First-principles data

r2SCAN+rVV10 run on CsRb₃Ag₂As₂ [Pm] finished: electron m* (∥ b) = 0.26 m0, m_e* (10° from [10−1]) = 0.48 m0, m_e* (7° from [101]) = 0.63 m0